DFT results

compound & symmetry & system & method & remark & result \\
\hline
amorphous SiO$_2$ surface carrying 4.1 × 10¹⁴ OH/cm² & - & band of the umbrella of CH3 bonded to N (mixed with the antisymmetric deformation of CH3 bonded to N; 4 modes per cell) at the reacting site before the step O-H* + O-Hf(NEtMe)3* → (O)2Hf(NEtMe)2* + HNEtMe (earlier: Hf(NEtMe)4 binds at O-H and loses NEtMe as HNEtMe), computational cell 1.5 nm² in area & rev-vdW-DF2 & such values missed their lab check in r2SCAN+rVV10; one small patch, and a learned potential made the glass & intensity-weighted average harmonic wavenumber 1406 cm⁻¹ \\
HfO$_2$, polar orthorhombic phase (Pca21) & - & (111) growth plane, -3% biaxial strain & r²SCAN & not checked against measurements & mean static k value at fixed strain 20.3; out-of-plane static relative permittivity of the film, strain-clamped 22.3; average high-frequency dielectric constant ε$_∞$ 4.73; static dielectric tensor component ε$_{11}$ at fixed strain, with 1 along the long axis a 17.9; low-frequency dielectric constant along [010], clamped cell 21.5; ε$_{33}$^S (static, polar axis c) 21.4 \\
melt-quenched amorphous InGaZnO$_4$ (quench rate 270 K/ps) & - & Ga atom (bonded to 5 O; 3.37 Å from the defect) at an O vacancy (charge 0; the missing O was bonded to 2 In and 1 Ga; nearest metals In at 1.7 Å, In at 2.1 Å, Ga at 2.4 Å, Ga at 3.1 Å and Ga at 3.4 Å) & HSE06 on r2SCAN geometries & such values missed their lab check; a learned potential made the glass; the structure isn't a minimum in HSE06 & ⁷¹Ga QCC (C_Q) 12.8 MHz \\
the aqueous cleavage of the Ge-O bond of GeH2(SiH3)-OH (a cluster model of SiGe) by F⁻ & - & 3 further explicit waters, etchant at 1 mol/L, associative path & ωB97M-V/SMD//B3LYP-D4 & this method missed its lab check & electronic energy of the reactant complex relative to the isolated reactants -39.3 kJ mol⁻¹; electronic energy of adduct IM1 with respect to the separated reactants -25.6 kJ mol⁻¹; electronic energy of the second transition state (hydrogen transfer) with respect to the isolated reactants 16.5 kJ mol⁻¹; electronic energy change on forming the second intermediate (an adduct) from the isolated reactants 14.8 kJ mol⁻¹; ΔE$_{elec}$ of the product complex vs. separated reactants -25.6 kJ mol⁻¹ \\
adsorbed CH$_2$CCHCCH on the Si-terminated (011) facet of PtSi (axes chosen so that b < a < c) & - & - & rev-vdW-DF2 & - & smallest bond length between C of the adsorbate and Si of the surface 1.88 angstrom; r$_{max}$(C–H), adsorbate-internal bonds 1.10 angstrom; r$_{max}$(C–C), adsorbate-internal bonds 1.48 angstrom \\
gas-phase oxidative addition Ru(C2H5)Cp(CO) + H2 → RuH2(C2H5)Cp(CO) & - & - & ωB97X-D3(BJ) & - & atomic charge of Ru in the first reactant from Hirshfeld population analysis 0.29 e; reactive hydrogen–hydrogen bond length in the second reactant 0.76 angstrom; H–H Mayer BO (reacting bond of reactant 2) 1.00 \\
CH$_2$CHCH* → CHCHCH* + H* on the Si-terminated (10$\bar{1}$1) surface of hexagonal MoSi$_2$ & - & - & harmonic transition-state theory on rev-vdW-DF2 & this method missed its lab check on barriers & log10(k$_1$/s⁻¹), forward step, T = 200 °C 8.3; log10(k$_1$/s⁻¹), forward step, T = 300 °C 9.0; log10(k$_1$/s⁻¹), forward step, T = 400 °C 9.6; log10 of the reverse rate constant in s⁻¹ at 300 °C, per site at unit coverages 3.9 \\
the reaction cyclo[C(CCHO)CCHCHCH]* + O* → cyclo[C(CCO)CCHCHCH]* + OH* on Rh(211) & - & - & rev-vdW-DF2 & - & breaking C-H bond distance at the TS 1.44 angstrom; transition-state H–O distance for the bond being formed 1.18 angstrom; imaginary frequency of the transition state (magnitude, rigid slab) 1370 cm⁻¹; q$_{Bader}$(ads) at the TS -1.43 e; zero-point energy correction to the forward activation energy -0.16 eV \\
elementary step CH$_3$N(CH$_2$)CH$_2$O* + * → CH$_3$N(CH$_2$)CHO* + H* on Cu(111) & - & - & optB88-vdW//rev-vdW-DF2 & the same calculation in rev-vdW-DF2 missed its lab check & E$_a$ from the adsorbed reactant 0.63 eV \\
gas-phase oxidative addition Ir(MeCp) + HCl → IrH(MeCp)Cl & - & - & CCSD(T)//ωB97X-D3(BJ) & the same calculation in ωB97M-V missed its lab check on transition metals' reaction enthalpies; strong spin-orbit coupling is left out & 298 K reaction enthalpy -360.3 kJ mol⁻¹ \\
bare Si(100) in the p(2×2) buckled-dimer reconstruction & - & C atom (bonded to O and Cr; one of 5 alike) of intact adsorbed Cr(CO)6, adsorbed at a surface density of 0.85 × 10¹⁴ per cm² & PBEsol ΔSCF on r2SCAN+rVV10 geometries & its lab check passed, but had no case like this; less sure, as electrons probably drifted into a level that the hole pulls down & carbon 1s ionisation energy referred to the adsorbate-free surface's vacuum level after calibration against a single measured line 291.90 eV \\
(0001)-oriented wurtzite GaN between short-circuited (110)-oriented MoSi$_2$ electrodes & - & 8 cation planes thick, tetragonal MoSi2 strained to fit the film, single domain, at the interface that the polarization points toward & r2SCAN+rVV10 & not checked against measurements; the electrode is strained by up to 5.8%; an electrode reconstructed; an interface reacted; the film reconstructed here & number of contacts per unit area between film N and electrode Si atoms 2.5 per nm²; minimum N(film)–Si(electrode) interatomic distance d$_{min}$ 1.77 angstrom; mean contact distance d(N_film–Si_electrode) 1.78 angstrom; number of contacts per unit area between film Ga and electrode Si atoms 5.1 per nm²; minimum Ga(film)–Si(electrode) interatomic distance d$_{min}$ 2.51 angstrom; mean contact distance d(Ga_film–Si_electrode) 2.58 angstrom \\
oxygen vacancy in amorphous Ga$_2$O$_3$ & - & model 3 (180 atoms/cell) & HSE06 + transition-state theory with r2SCAN prefactors & a learned potential made the glass; not checked against measurements & activation energy of the defect diffusion coefficient, charge +2, 100–400 °C 1.57 eV; log D$_0$ (base 10, D$_0$ in cm²/s) from the Arrhenius relation D = D$_0$ exp(-E$_a$/kT), q = +2, 100 to 400 °C -2.2 \\
Ta substituting for Li at a (11$\bar{2}$0)-oriented 180° domain wall in R3c LiNbO$_3$ & - & Y-type domain wall, defect charge +4, position (0.25, 0.25, 0.25) referred to the paraelectric parent's rhombohedral cell, one defect per 82 Å² in the wall plane & r2SCAN+rVV10 & not checked against measurements; a well on the path isn't counted; uncorrected for its images' field, which can attract the wall & ΔE‡ of the domain-wall step through the defect, easier direction 1.379 eV; harder-direction activation barrier for a domain-wall step across the defect 1.389 eV; ΔE$_{barrier}$ for the DW to pass the defect, overall, easier direction 1.434 eV; E$_a$ for domain-wall motion past the defect (overall, hard direction) 1.510 eV \\
dissociative electron attachment to gas-phase ScCl$_2$(NCO) yielding ScCl(NCO)⁻ + Cl & - & - & r2SCAN-D4//ωB97X-D3(BJ) & not checked against measurements & E$_{th}$ (thermochemical, 0 K) 3.84 eV \\
diamond (carbon) & - & Ag interstitial & r²SCAN & - & minimum Ag–C interatomic distance in charge state +1 1.76 angstrom; minimum Ag–C interatomic distance in charge state 0 1.81 angstrom; minimum Ag–C interatomic distance in charge state -1 1.80 angstrom \\
Si0.5Ge0.5(100), with OH on each dimer's Si and H on its Ge, on alternate sides of the row & - & reaction O-H* + SiMe3(NMe2) → O-SiMe3* + HNMe2 (SiMe3(NMe2) = (dimethylamino)trimethylsilane), 1.22 nm² of surface per supercell & ωB97M-V//r2SCAN+rVV10 & not checked against measurements; one random arrangement of the alloy & adsorbed-product state energy with respect to the isolated reactants -1.38 eV; reaction energy from the separated reactants to the separated products -1.04 eV; desorption energy E$_{des}$ of the gas-phase product 0.34 eV \\
SnO2 (P42/mnm) with As on 4.17% of the Sn sites (1.1×10²¹ cm⁻³) & - & periodic array of neutral dopants, at the undoped r2SCAN lattice, no spin-orbit coupling & HSE06 on r2SCAN geometries & not checked against measurements; the Fermi level is uncertain & Fermi level position with respect to the conduction band edge (E$_F$ − E$_c$) 1.266 eV \\
Si–Ge bond cleavage in SiH$_2$(GeH$_3$)-GeH$_3$ (SiGe cluster model) by HF with HCl in aqueous solution & - & 3 more waters included explicitly, 1 mol dm⁻³ etchant with its components already associated, proceeds directly with no adduct & PBE0-D3(BJ)/SMD//B3LYP-D4 & this method missed its lab check & ΔG of the reactant complex vs. separated reactants (25 °C) 31.0 kJ mol⁻¹; Gibbs free energy of the transition state (Si–F formation, Si–Ge cleavage, 3 H transfers) relative to the separated reactants at 25 °C 119.9 kJ mol⁻¹; G(product complex) − G(separated reactants) at 25 °C -20.9 kJ mol⁻¹ \\
tantalum(III) nitride (TaN) & P$\bar{6}$m2 & Ru in solid solution, chemical potentials bounded by the elemental phases or spontaneous vacancy formation, competing compounds not considered & PBEsol on r2SCAN geometries & the same calculation in r2SCAN missed its lab check & activation energy for Ta-vacancy-mediated diffusion at equilibrium under Ta-rich conditions, referenced to the most stable site 6.27 eV; Q (V_Ta mechanism, equilibrium, N-rich, from the most stable site) 3.60 eV \\
clean Ru(0001) surface & - & reaction Hf(NMe2)4 → C8H23HfN4* + H* (by C-H scission; Hf(NMe2)4 = tetrakis(dimethylamido)hafnium) at a full inhibitor layer of pyridine (bound by pyridine → pyridine*; 2.5 per nm²), less one molecule per cell,, 1.57 nm² of surface per supercell & r2SCAN+rVV10 & not checked against measurements; other bonds change too; the inhibitors move aside, over an unknown barrier & E$_{TS}$ − E(separated reactants) -1.17 eV; energy barrier with respect to the adsorbed state 0.11 eV; transition-state destabilization by the inhibitor (positive if raised), inhibited minus uninhibited surface at their respective best sites 2.40 eV; adsorbed-product state energy with respect to the isolated reactants -1.67 eV \\
bare CoSi2(111), ending in a Si-Co-Si trilayer & - & O atom (in OH; bonded to H, and to Si of the surface) of reacted HCOOH (split into OH (on Si) and CHO (on Co and Si)), coverage 0.91 per nm² & r2SCAN ΔSCF on r2SCAN+rVV10 geometries & its lab check passed, but had no case like this; other products may be lower & Fermi-referenced O 1s XPS binding energy calibrated to a single measured peak 531.25 eV \\
phosphosilicate glass with one P to eight Si (modelled as Si32P4O74) & - & one He atom, at one cell's lowest site, centred 3.04 Å from the nearest atom of the undisturbed glass, closest contact He to O 3.05 Å, at rest & r2SCAN+rVV10 & the glass is a bond-switching model & harmonic wavenumber ν̃ of the highest-frequency guest mode in a rigid glass matrix 100 cm⁻¹; 2nd largest harmonic wavenumber of the guest species with the host immobilized 60 cm⁻¹ \\
gaseous Si3Cl8 & - & name: octachlorotrisilane & binary-encounter-Bethe (BEB) theory on Hartree-Fock orbitals with an ωB97M-V threshold & not checked against measurements & σ$_{ion}$ (total, electron impact, 10 eV) 0.0113 Å²; σ$_{ion}$ (total, electron impact, 12 eV) 0.345 Å²; σ$_{ion}$ (total, electron impact, 15 eV) 2.53 Å²; σ$_{ion}$ (total, electron impact, 20 eV) 9.87 Å²; σ$_{ion}$ (total, electron impact, 30 eV) 20.3 Å²; σ$_{ion}$ (total, electron impact, 50 eV) 28.8 Å² \\